Computed values

alpha-Al2O3 (R-3c), Ge on Al's site next to La on Al's site, charge 0, spin 1/2, about C1 symmetry, nucleus: Ge with 6 O at 1.94 to 2.15 Å, part of the defect and with the most spin / PBEsol on HSE06 geometries (remark: this charge is never the stable one; the isotropic part lacks core polarization) / isotropic ⁷³Ge hyperfine coupling a -1367 MHz / axial ⁷³Ge hyperfine coupling b (A∥ = a + 2b) -2.31 MHz
Ge (germanium), carbon-vacancy complex, at the measured lattice, charge -2, spin 1, about Cs symmetry, nucleus: Ge with 4 Ge at 2.44 to 2.48 Å, 3.55 Å from the atom with the most spin / r2SCAN on HSE06 geometries (remark: the isotropic part lacks core polarization) / isotropic ⁷³Ge hyperfine coupling a -6.36 MHz / axial ⁷³Ge hyperfine coupling b (A∥ = a + 2b) -1.29 MHz
alpha-quartz germanium oxide (P3_121), complex of fluorine on the oxygen site and fluorine on the oxygen site, charge +1, spin 1/2, about C1 symmetry, nucleus: Ge with 3 O at 1.73 to 2.08 Å, part of the defect and with the most spin / DD-PBE0 on HSE06 geometries (remark: this charge is never the stable one; the isotropic part lacks core polarization) / isotropic ⁷³Ge hyperfine coupling a -1020 MHz / axial ⁷³Ge hyperfine coupling b (A∥ = a + 2b) -18.0 MHz
zinc-blende SiGe, mercury on the silicon site, an ordered alloy, charge 0, spin 1, about C3v symmetry, nucleus: Ge with 3 Si at 2.37 Å and 1 Hg at 2.49 Å, 4.23 Å from the atom with the most spin / PBEsol on HSE06 geometries (remark: the ground state is unsure; the isotropic part lacks core polarization) / isotropic ⁷³Ge hyperfine coupling a 2.99 MHz / axial ⁷³Ge hyperfine coupling b (A∥ = a + 2b) 0.38 MHz
AlN (aluminium nitride), complex of germanium on the aluminum site and germanium on the aluminum site, charge +1, spin 1/2, about Cs symmetry, nucleus: Ge with 4 N at 1.94 to 2.20 Å, part of the defect and with the most spin / DD-PBE0 on HSE06 geometries (remark: this charge is never the stable one; the isotropic part lacks core polarization) / isotropic ⁷³Ge hyperfine coupling a -776 MHz / axial ⁷³Ge hyperfine coupling b (A∥ = a + 2b) -6.81 MHz
baddeleyite (zirconium oxide), complex of nitrogen on the oxygen site and germanium on the zirconium site, charge 0, spin 1/2, on the O site with 3 Zr at a mean 2.09 Å, about C1 symmetry, nucleus: Ge with 5 O at 1.86 to 2.07 Å and 1 N at 1.93 Å, part of the defect, 1.93 Å from the atom with the most spin / r2SCAN on HSE06 geometries (remark: this charge is never the stable one; the isotropic part lacks core polarization) / isotropic ⁷³Ge hyperfine coupling a 22.7 MHz / axial ⁷³Ge hyperfine coupling b (A∥ = a + 2b) 0.55 MHz
monoclinic gallia, complex of titanium on the gallium site and germanium on the gallium site, charge +1, spin 1/2, on the Ga site with 4 O at a mean 1.84 Å and the Ga site with 6 O at a mean 2.00 Å, about C1 symmetry, nucleus: Ge with 4 O at 1.75 to 1.77 Å, part of the defect, 3.34 Å from the atom with the most spin / PBEsol on HSE06 geometries (remark: rough, as it's sensitive to the k-mesh; the isotropic part lacks core polarization) / isotropic ⁷³Ge hyperfine coupling a -6.78 MHz / axial ⁷³Ge hyperfine coupling b (A∥ = a + 2b) -0.19 MHz
β-Si3N4 (P63/m), B on Si's site next to Ge on Si's site, charge 0, spin 1/2, about Cs symmetry, nucleus: Ge with 4 N at 1.81 to 1.89 Å, part of the defect, 1.89 Å from the atom with the most spin / HSE06 (remark: the isotropic part lacks core polarization) / isotropic ⁷³Ge hyperfine coupling a 14.8 MHz / axial ⁷³Ge hyperfine coupling b (A∥ = a + 2b) 0.61 MHz